With r²SCAN+rVV10, we obtain for the reaction [C5H9O2]* + Mo(CO)6 → [C5H9O2]Mo(CO)5* + CO at a full inhibitor layer of pivalic acid (bound by tBuCOOH + NH2* → C5H9O2* + NH3; 3.4 per nm²), less one molecule per cell, on amorphous Si3N4 with 4.3 NH2 and 4.3 NH per nm² (1.16 nm² cell) (remark: one patch of a glass that a learned potential made; the slab has a lower form) a dTS(Mo–O), reacting atoms of 2.69 angstrom and a dTS(Mo–C), reacting atoms of 2.97 angstrom.
With r²SCAN+rVV10, we obtain for the reaction [C2H5O]* + MoO2Cl2 → Cl* + [C2H5O]MoO2Cl at a full inhibitor layer of ethanol (bound by EtOH + OH* → C2H5O* + H2O; 3.4 per nm²) on amorphous SiO2 film surface with an areal OH density of 4.1/nm² (in-plane cell area 1.45 nm²) (remark: an unconfirmed saddle; one patch of a glass that a learned potential made; the slab has a lower form) a dTS(Mo–O), reacting atoms of 1.98 angstrom, a dTS(Cl–Si), reacting atoms of 2.15 angstrom, a dTS(Mo–Cl), reacting atoms of 2.88 angstrom and a dTS(O–Si), reacting atoms of 2.23 angstrom.